Computed values

Q: What does DFT-r2SCAN give for neutral Si_Mg in Zn2Mg2BaSi3 (space group P-4m2, tetragonal) (32-atom cell)?
A: The D(E) averaged from about 0.4 eV below to about 0.4 eV above E_F is 0.175 states/eV per atom.

Task: estimate the DFT-PBE result for Zr6CN5 (space group P2/m, monoclinic).
Answer: D(E) averaged from about 0.4 eV below to about 0.4 eV above E_F 0.302 states/eV per atom

Task: estimate the DFT-PBE result for ordered TiSi0.5Ge0.5 (space group Cmmm, orthorhombic).
Answer: D(E) averaged from about 0.4 eV below to about 0.4 eV above E_F 0.653 states/eV per atom

Q: What does DFT-PBE give for NiCu11Co2Pt2 (space group I4/mmm, tetragonal)?
A: The D(E) averaged from about 0.4 eV below to about 0.4 eV above E_F is 0.805 states/eV per atom, the DOS spin polarization near E_F is -55.19 %, the largest on-site spin moment is 1.635 μB and the ΔE_mix vs. P4/mmm PtCoNi6 and P4/mmm PtCoCu6 is 4.560 meV atom⁻¹.

Task: estimate the DFT (LDA) result for P_C in Mo3TiC2N2 (space group P-3m1, trigonal) (12.5% P).
Answer: D(E) averaged from about 0.4 eV below to about 0.4 eV above E_F 0.353 states/eV per atom

Q: What does PBE+D3(BJ) give for TaMoS3Se (space group P3m1, trigonal) (remark: doubtful)?
A: The D(E) averaged from about 0.4 eV below to about 0.4 eV above E_F is 0.351 states/eV per atom.

Task: estimate the DFT-r2SCAN result for a neutral Si vacancy in NbSiC2 (space group R3m) (28-atom cell).
Answer: D(E) averaged from about 0.4 eV below to about 0.4 eV above E_F 0.289 states/eV per atom

Q: What does SCAN give for SnIn2Ag9 (space group P-3m1, trigonal)?
A: The D(E) averaged from about 0.4 eV below to about 0.4 eV above E_F is 0.282 states/eV per atom.

Task: estimate the LAK result for SiAl2 (space group P-3m1, trigonal).
Answer: D(E) averaged from about 0.4 eV below to about 0.4 eV above E_F 0.376 states/eV per atom

Q: What does vdW-DF2 give for Ga substituting for Pt in FePtNi (space group P3m1) (25% Ga)?
A: The D(E) averaged from about 0.4 eV below to about 0.4 eV above E_F is 0.898 states/eV per atom, the DOS spin polarization near E_F is -49.07 %, the net spin magnetisation per cell is 14.01 μB and the largest on-site spin moment is 2.715 μB.

Task: estimate the PW91 result for Sn_Ti in HfTi2CN2 (space group I4/mmm, tetragonal) (1 in 10).
Answer: D(E) averaged from about 0.4 eV below to about 0.4 eV above E_F 0.346 states/eV per atom

Q: What does DFT-PBE give for Be4MnRu (space group P63mc)?
A: The D(E) averaged from about 0.4 eV below to about 0.4 eV above E_F is 0.416 states/eV per atom, the DOS spin polarization near E_F is 39.53 % and the largest on-site spin moment is 2.656 μB.

Q: What does DFT-r2SCAN give for Si_Sb in InBNSb (space group P3m1, trigonal) (under -1.2% of biaxial strain in the (0001) plane (on the ordered crystal's own axes), 1 in 9)?
A: The D(E) averaged from about 0.4 eV below to about 0.4 eV above E_F is 0.118 states/eV per atom.

Q: What does DFT-PBE give for neutral V_Pt in NiPtGeSi (space group P21/m, monoclinic) (32-atom cell)?
A: The D(E) averaged from about 0.4 eV below to about 0.4 eV above E_F is 0.376 states/eV per atom.

Q: What does DFT-PBE give for Pd (space group Fm-3m) (remark: doubtful)?
A: The D(E) averaged from about 0.4 eV below to about 0.4 eV above E_F is 1.602 states/eV per atom.

Task: estimate the DFT-PBEsol result for AuPt (space group P4/mmm, tetragonal) (remark: doubtful).
Answer: D(E) averaged from about 0.4 eV below to about 0.4 eV above E_F 0.797 states/eV per atom and ΔH_mix from the Fm-3m end members Pt and Au 90.78 meV atom⁻¹

Task: estimate the DFT-PBE result for Cu2TiHfSi4 (space group P4mm, tetragonal) (remark: doubtful).
Answer: D(E) averaged from about 0.4 eV below to about 0.4 eV above E_F 0.372 states/eV per atom

Q: What does DFT (LDA) give for neutral V_Bi in BiInNi3 (space group P-6m2, hexagonal) (30-atom cell)?
A: The D(E) averaged from about 0.4 eV below to about 0.4 eV above E_F is 0.908 states/eV per atom.

Q: What does DFT (LDA) give for TiTaP2 (space group P4/mmm, tetragonal)?
A: The D(E) averaged from about 0.4 eV below to about 0.4 eV above E_F is 0.609 states/eV per atom.

Q: What does DFT-PBE give for MnB2 (space group P6/mmm, hexagonal)?
A: The D(E) averaged from about 0.4 eV below to about 0.4 eV above E_F is 0.256 states/eV per atom and the largest on-site spin moment is 2.245 μB.
In experiments on it, the ordered moment is 2.6 μB (for Mn, 77 K).

Q: What does r²SCAN+rVV10 give for CrV3 (space group Fm-3m, cubic)?
A: The D(E) averaged from about 0.4 eV below to about 0.4 eV above E_F is 1.355 states/eV per atom.

Q: What does DFT-PBE give for Cd_Al in AlGa2N2As (space group P3m1, trigonal) (1 in 4)?
A: The D(E) averaged from about 0.4 eV below to about 0.4 eV above E_F is 0.093 states/eV per atom.

Task: estimate the DFT-r2SCAN result for neutral V_Si (site 5 of 9) in ordered Ge0.5Si4.5C2 (space group Cm, monoclinic) (42-atom cell).
Answer: D(E) averaged from about 0.4 eV below to about 0.4 eV above E_F 0.152 states/eV per atom

Task: estimate the GFN1-xTB (tight binding) result for P_C (site 1 of 2) in Si3CGe2 (space group Cm, monoclinic) (1 in 6).
Answer: D(E) averaged from about 0.4 eV below to about 0.4 eV above E_F 0.143 states/eV per atom